DFT results

Task: estimate the DFT-r2SCAN result for La2 P1 Pd2 Sb1 [P-6m2, No. 187].
Answer: N(E<sub>F</sub>) with SOC 0.28 per eV per atom